First-principles data

- CaY2Cu15 in P6/mmm, spin-orbit: if heavy: DFT (r2SCAN) r2SCAN square-wire resistivity ρ (w = 8 nm, T = 300 K, any SOC correction included) 12.2 μΩ·cm
- Sc₂TiB₄N in R3̄m, #166, spin-orbit: if heavy: DFT (r2SCAN) r2SCAN square-wire resistivity ρ (w = 8 nm, T = 300 K, any SOC correction included) 29.7 μΩ·cm
- NiCu7 in Fm-3m: DFT (r2SCAN) r2SCAN square-wire resistivity ρ (w = 8 nm, T = 300 K, any SOC correction included) 15.5 μΩ·cm, τ_Drude (300 K, r2SCAN, SOC-corrected where applicable) 44.9 fs, r2SCAN Ziman electron-phonon resistivity at 77 K, SOC-corrected where applicable 0.37 μΩ·cm, ħω_p (r2SCAN, incl. any SOC correction) 6.26 eV, temperature coefficient of the phonon-limited resistivity at 300 K (r2SCAN, with any spin-orbit correction) 0.371 % per K, r2SCAN electrical resistivity anisotropy ratio (max/min, including any SOC correction) 1.00
- Sc₃Zr₂N₅ in I4/mmm, #139, spin-orbit: if heavy: DFT (r2SCAN) r2SCAN square-wire resistivity ρ (w = 8 nm, T = 300 K, any SOC correction included) 25.0 μΩ·cm
- LiAg₃ in I4/mmm, #139, spin-orbit: if heavy: DFT (r2SCAN) r2SCAN square-wire resistivity ρ (w = 8 nm, T = 300 K, any SOC correction included) 13.7 μΩ·cm
- V₈O in P4₂/mnm, #136: DFT (r2SCAN) r2SCAN square-wire resistivity ρ (w = 8 nm, T = 300 K, any SOC correction included) 30.5 μΩ·cm, τ_Drude (300 K, r2SCAN, SOC-corrected where applicable) 9.4 fs, r2SCAN Ziman electron-phonon resistivity at 77 K, SOC-corrected where applicable 3.73 μΩ·cm, ħω_p (r2SCAN, incl. any SOC correction) 3.59 eV, phonon-limited TCR at 300 K 0.397 % per K, r2SCAN electrical resistivity anisotropy ratio (max/min, including any SOC correction) 2.44
- Cr4C3N in P-6m2, spin-orbit: if heavy: DFT (r2SCAN) r2SCAN square-wire resistivity ρ (w = 8 nm, T = 300 K, any SOC correction included) 10.6 μΩ·cm
- ordered Zr₀.₂Ti₀.₈C in C2/m, #12: DFT (r2SCAN) r2SCAN square-wire resistivity ρ (w = 8 nm, T = 300 K, any SOC correction included) 45.5 μΩ·cm, τ_Drude (300 K, r2SCAN, SOC-corrected where applicable) 24.6 fs, r2SCAN Ziman electron-phonon resistivity at 77 K, SOC-corrected where applicable 0.59 μΩ·cm, ħω_p (r2SCAN, incl. any SOC correction) 3.66 eV, phonon-limited TCR at 300 K 0.529 % per K, r2SCAN electrical resistivity anisotropy ratio (max/min, including any SOC correction) 1.07
- Pd3S8 in R-3: DFT (r2SCAN) r2SCAN square-wire resistivity ρ (w = 8 nm, T = 300 K, any SOC correction included) 64.5 μΩ·cm, τ_Drude (300 K, r2SCAN, SOC-corrected where applicable) 8.6 fs, r2SCAN Ziman electron-phonon resistivity at 77 K, SOC-corrected where applicable 6.06 μΩ·cm, ħω_p (r2SCAN, incl. any SOC correction) 3.65 eV, phonon-limited TCR at 300 K 0.379 % per K, r2SCAN electrical resistivity anisotropy ratio (max/min, including any SOC correction) 1.07
- YAlC in Cmcm, #63: DFT (r2SCAN) r2SCAN square-wire resistivity ρ (w = 8 nm, T = 300 K, any SOC correction included) 41.1 μΩ·cm, τ_Drude (300 K, r2SCAN, SOC-corrected where applicable) 28.8 fs, r2SCAN Ziman electron-phonon resistivity at 77 K, SOC-corrected where applicable 1.87 μΩ·cm, ħω_p (r2SCAN, incl. any SOC correction) 2.77 eV, temperature coefficient of the phonon-limited resistivity at 300 K (r2SCAN, with any spin-orbit correction) 0.459 % per K, ratio of the resistivity along the least conductive direction to that along the most conductive 2.29
- Ca₂ZrN₂ in P3̄m1, #164, spin-orbit: if heavy: DFT (r2SCAN) r2SCAN square-wire resistivity ρ (w = 8 nm, T = 300 K, any SOC correction included) 21.7 μΩ·cm
- NbGaSi in I41/amd, spin-orbit: if heavy: DFT (r2SCAN) r2SCAN square-wire resistivity ρ (w = 8 nm, T = 300 K, any SOC correction included) 42.1 μΩ·cm